Simulation summary

Formula  System  Functional  Remark  Stiffness coefficient C44 [GPa]  Stiffness coefficient C55 [GPa]  Stiffness coefficient C66 [GPa]
cation-codoped polar orthorhombic HfO2 containing Sc (6.25% of cation sites) and V (6.25% of cation sites)  stress-free, one Hf28Sc2V2O64 SQS, monodomain, 1 = long axis, 3 = polarization direction with fluorite as the nonpolar reference  DFT (r2SCAN)  not checked against measurements  80  58  99
cation-codoped polar orthorhombic HfO2 containing Sr (3.12% of cation sites) and Ta (6.25% of cation sites)  stress-free, one Hf29Ta2SrO64 SQS, monodomain, 1 = long axis, 3 = polarization direction with fluorite as the nonpolar reference  r2SCAN+rVV10  not checked against measurements  95  95  137